First-principles data

dissociation of adsorbed cyclo[CH(SiI$_{2}$)CHCHCHCH] into adsorbed Cp and SiI$_{2}$ on the Si-terminated HfSi(210) surface (lattice parameters b < c < a)
functional: optB88-vdW//rev-vdW-DF2
remark: the same calculation in rev-vdW-DF2 missed its lab check
activation barrier from the adsorbed reactant: 0.42 eV

CH$_{3}$C(C)CH* → CH$_{2}$C(C)CH* + H* step on a θ-CuAl$_{2}$(101) slab with mixed Al/Cu termination
functional: optB88-vdW//rev-vdW-DF2
remark: the same calculation in rev-vdW-DF2 missed its lab check
activation barrier from the adsorbed reactant: 1.48 eV

the reaction MoP(PF3)* → Mo(PF3)* + P* on Mo/N-terminated β-Mo2N(001)
functional: RPBE//rev-vdW-DF2
remark: the saddle has no imaginary mode on a rigid slab; the barrier may be too low, as DFT didn't follow the whole path
activation barrier from the adsorbed reactant: 0.68 eV

reaction Rh(hfac)(CO)$_{2}$* → Rh(CF$_{3}$C(O)CC(CF$_{3}$)O)(CO)$_{2}$* + H* on Rh(111) precovered with 5.7 NH per nm², 1.57 nm² cell, hfac: hexafluoroacetylacetonate
functional: optB88-vdW//rev-vdW-DF2
remark: the same calculation in rev-vdW-DF2 missed its lab check on clean surfaces' barriers; the barrier may be too high, as the path starts above the reactants' lowest state
activation barrier from the adsorbed reactant: 2.30 eV
energy of the transition state relative to the gas-phase reactant: -0.63 eV
energy of the transition state less that on the clean surface, both relative to the gas: 1.29 eV

breakdown of CHCHCCCHCHC already adsorbed on iridium (100) into CCHCHCC* and C$_{2}$H$_{2}$*
functional: rev-vdW-DF2
remark: this method missed its lab check
activation barrier from the adsorbed reactant: 1.35 eV

the reaction HBr* → Br* + H* on Mo/Si-terminated tetragonal MoSi2(110)
functional: r²SCAN+rVV10//rev-vdW-DF2
remark: the same calculation in rev-vdW-DF2 missed its lab check; the saddle is mainly another motion than the bond's breaking
activation barrier from the adsorbed reactant: 0.06 eV
energy of the transition state relative to the gas-phase reactant: -0.57 eV

SiH$_{2}$Cl$_{2}$* dissociating into SiH$_{2}$Cl* and Cl* on Ru/Si-terminated RuSi (CsCl type) (110) precovered with 2.1 trimethylenemethane per square nanometre, 0.97 nm² cell, tmm: trimethylenemethane
functional: r²SCAN+rVV10//rev-vdW-DF2
remark: the same calculation in rev-vdW-DF2 missed its lab check on clean surfaces' barriers; the surface itself rearranges; the layer rearranges into a higher form than its reference, and a lower one may exist; an adsorbed state may be short-lived; it may split as it lands; the barrier may be far too high, as the path may not begin at the reactant's lowest pose
activation barrier from the adsorbed reactant: 0.61 eV

decomposition of surface-bound Zr(CH$_{3}$)$_{2}$ to surface-bound Zr(CH$_{2}$)(CH$_{3}$) and H on Si-terminated ZrSi$_{2}$(021) (c < a < b)
functional: rev-vdW-DF2
remark: this method missed its lab check
activation barrier from the adsorbed reactant: 0.72 eV

reaction TiCpCl3* → TiCl3* + (Cp)* on Al-terminated γ-TiAl(110) precovered with 5.8 C2H5 per nm², lateral cell area: 1.37 nm²
functional: optB88-vdW//rev-vdW-DF2
remark: the same calculation in rev-vdW-DF2 missed its lab check on clean surfaces' barriers; the surface itself rearranges; the layer rearranges into a higher form than its reference, and a lower one may exist; may include a further rebuilding of the surface; only an estimate, as no saddle converged
activation barrier from the adsorbed reactant: 3.89 eV
energy of the transition state relative to the gas-phase reactant: 3.10 eV

reaction Ni(CH$_{2}$CHCH$_{2}$)$_{2}$* → Ni(CH$_{2}$CHCH$_{2}$)(CH$_{2}$CHCH)* + H* on Si-terminated NiSi$_{2}$(111) precovered with 5.2 CH$_{3}$ per nm², lateral cell area: 1.15 nm²
functional: optB88-vdW//rev-vdW-DF2
remark: the same calculation in rev-vdW-DF2 missed its lab check on clean surfaces' barriers
activation barrier from the adsorbed reactant: 1.52 eV
energy of the transition state relative to the gas-phase reactant: -0.21 eV
energy of the transition state less that on the clean surface, both relative to the gas: 1.40 eV

reaction SiH$_{3}$Cl* → SiH$_{3}$* + Cl* on Si-terminated NbSi$_{2}$(10$\bar{1}$2) precovered with 3.9 N(CH$_{3}$)$_{2}$ per nm², lateral cell area: 1.53 nm²
functional: RPBE//rev-vdW-DF2
remark: an adsorbed state may be short-lived; the layer rearranges into a higher form than its reference, and a lower one may exist; only an estimate, as no saddle converged; the reactant is unbound in this method, so this means little
activation barrier from the adsorbed reactant: 1.03 eV

the reaction SiH3CH2CHCH2* → CH2CHCH2* + SiH3* on Co/Si-terminated CoSi2(110)
functional: rev-vdW-DF2
remark: this method missed its lab check; the path may rise further; it probably has a faster way to split; only an estimate, as no saddle converged
activation barrier from the adsorbed reactant: 1.01 eV
energy of the transition state relative to the gas-phase reactant: -0.36 eV

reaction Ni(dmap)2* → Ni(dmap)* + dmap* on Al/Ni-terminated NiAl(110) precovered with 1.8 dmap per nm², 1.64 nm² cell, dmap: 1-dimethylamino-2-propoxide
functional: rev-vdW-DF2
remark: this method missed its lab check on clean surfaces' barriers; the layer rearranges into a higher form than its reference, and a lower one may exist; the search may have missed a lower arrangement of the layer; DFT didn't follow the whole path
activation barrier from the adsorbed reactant: 1.00 eV

reaction Al(C2H5)* → Al* + C2H5* on Al-terminated Al3Ti(110) precovered with 10.7 C per nm², lateral cell area: 1.4 nm²
functional: rev-vdW-DF2
remark: this method missed its lab check on clean surfaces' barriers; the surface itself rearranges; the layer has a lower arrangement that the search missed; may include a further rebuilding of the surface
activation barrier from the adsorbed reactant: 0.75 eV

reaction AlH2(iPr-amd)* → AlH2* + iPr-amd* on Al/Cu-terminated η2-CuAl(001) (axes b < c < a), iPr-amd: N,N'-diisopropylacetamidinate
functional: RPBE//rev-vdW-DF2
remark: the barrier may be too low, as DFT didn't follow the whole path
activation barrier from the adsorbed reactant: 0.97 eV
energy of the transition state relative to the gas-phase reactant: 0.48 eV

the reaction BHOC(CH3)(CHC(CH3)(O))* → BOC(CH3)(CHC(CH3)(O))* + H* on Mo(111)
functional: rev-vdW-DF2
remark: this method missed its lab check
activation barrier from the adsorbed reactant: 0.22 eV